FeHfF6 (R-3m) by DFT-r2SCAN (remark: doubtful: the run may have ended in a false, metastable or unconverged electronic or spin state; without LO-TO splitting) → highest zone-center phonon 677 cm-1